First-principles data

| Compound | Symmetry | Case | Functional | ΔE_sub [eV] |
|---|---|---|---|---|
| Ga4SeS3 | P3m1 | I(Se) center, doped at 1 in 4, biaxially strained by -2.4% in the (0001) plane | PET-OMat-S+D3(BJ) (machine-learned potential) | 0.78 |